First-principles data

Ba₄P₂ClBr (P2/m) by DFT-LDA (remark: doubtful: it includes the strain energy of another functional's geometry) => enthalpy of formation -1.7 eV/atom